{"formula": "bromellite (beryllium oxide)", "case": "H–H defect pair (H_i–H_i), charge 0, C3v symmetry, local vibrational mode: the highest of 3, mainly a stretch of H-H", "xc": "r2SCAN", "anharmonic fundamental frequency in the independent-mode approximation [1/cm]": 4629, "ν_anh(0→2) [1/cm]": 9048, "anharmonic fundamental frequency with both H atoms replaced by D [1/cm]": 3320, "anharmonic H/D frequency ratio": 1.394, "anharmonic frequency shift relative to the harmonic value [%]": -4.5}